Simulation summary

diamond cubic silicon [Fd-3m, no. 227], Nb interstitial (Nb_i), charge +1, spin 1, about C3v symmetry, nucleus: Si with 4 Si at 2.33 to 2.44 Å and 1 Nb at 2.49 Å, 2.49 Å from the atom with the most spin, mean of 3 alike
functional: DD-PBE0 on HSE06 geometries
remark: sensitive to the k-mesh
N↑ − N↓ in the atom's Voronoi cell: 0.052 electrons

monoclinic HfO2 [P21/c], interstitial Ru, charge +2, spin 1, about Ci symmetry, nucleus: Hf with 7 O at 2.05 to 2.24 Å and 1 Ru at 2.56 Å, 2.56 Å from the atom with the most spin, mean of 2 alike
functional: DD-PBE0 on HSE06 geometries
remark: the ground state is unsure
N↑ − N↓ in the atom's Voronoi cell: -0.010 electrons